Simulation summary

## InSb, thin film exposing the (110) face, about 9 Å thick, with nitrogen in place of the outermost antimony
DFT (LDA) results
average distance from each atom to its closest neighbor: 2.354 Å
thickness excluding van der Waals radii: 5.248 Å
nearest-neighbor distance between a substituted site and the rest of the film: 2.112 Å